[r2SCAN] Pb2Fe2OS2F2 (I4/mmm, #139), under biaxial strain of -1% in the (001) plane (remark: doubtful: the run may have ended in a false, metastable or unconverged electronic or spin state): lowest zone-center optical phonon frequency (negative if imaginary) = 43.11 cm⁻¹
[HSE06] La3YS6 (P3m1, #156): theoretical electronic band gap = 3.04 eV
[SCAN+rVV10] Pt3MoSe2Te6 (P3m1, #156): average volume per atom = 24.4 Å^3/atom
[DD-RSH-CAM] Mg8Te7O (P3m1): theoretical electronic band gap = 1.80 eV